Computed values

## rock-salt InN (space group Fm-3m)
PBEsol+D3(BJ) results
theoretical smallest direct gap: 1.142 eV
expt.: InN (wurtzite, P63mc): band gap = 0.69 eV (298 K)

## monoclinic As3 Ga2 In2 N1 (space group Pm, #6)
GGA-PBEsol results
lowest optical phonon frequency at Γ (imaginary shown as negative): 42.03 cm-1